CH$_3$OH* dissociation to CH$_2$OH* and H* on the Ir(111) surface with 1.9 preadsorbed EtCp ligands per nm², 1.61 nm² cell by rev-vdW-DF2 (remark: not checked against measurements) -> Δ$_r$E for separately adsorbed species -0.02 eV
CH$_3$OH(ads) → CH$_2$OH(ads) + H(ads) on Rh(111) with 1.3 nm⁻² of preadsorbed hexafluoroacetylacetonate, 1.57 nm² cell, hfac: hexafluoroacetylacetonate by RPBE//rev-vdW-DF2 (remark: not checked against measurements) -> Δ$_r$E for separately adsorbed species 0.24 eV
the reaction Hf(NH2)F* → HfF* + NH2* on Hf/N-terminated HfN(100) by rev-vdW-DF2 (remark: this method puts whole depositions too far uphill) -> Δ$_r$E for separately adsorbed species 1.46 eV
dried amorphous SiO2, with strained, exposed Si and 1.4 free OH per nm², reaction O-H* + InMe3 → O-InMe2* + CH4 (first ligand exchange), 1.45 nm² cell by rev-vdW-DF2//r2SCAN+rVV10 (remark: not checked against measurements; one patch of a glass that a learned potential made) -> E$_{rxn}$ (non-interacting reactants to non-interacting products) -1.63 eV, energy of reaction with all products still adsorbed, relative to the isolated reactants -1.75 eV, volatile by-product desorption energy 0.12 eV
surface reaction CH$_3$OH(ads) → CH$_3$(ads) + OH(ads) on CO-covered Mo(110) (12.5 CO per nm²), 1.12 nm² cell by rev-vdW-DF2 (remark: not checked against measurements) -> Δ$_r$E for separately adsorbed species -0.71 eV
RuAl(110) with 4.0 F per nm² on the terrace, etch step *RuF2 + *F → RuF3(g) (the Ru is an adatom, and takes F from the terrace), 1.00 nm² cell by RPBE//r2SCAN+rVV10 (remark: not checked against measurements; its electronic state is in doubt; r2SCAN+rVV10's magnetism here may be an artefact) -> energy change of the surface reaction up to the adsorbed products, without desorption 0.78 eV, reaction energy to the adsorbed product in its lowest form found -0.09 eV
reaction Al(C2H5)2(acac)* → Al(C2H5)(acac)* + C2H5* on Al-terminated NiAl(100), acac: acetylacetonate by RPBE//rev-vdW-DF2 (remark: this method puts whole depositions too far uphill) -> Δ$_r$E for separately adsorbed species -0.75 eV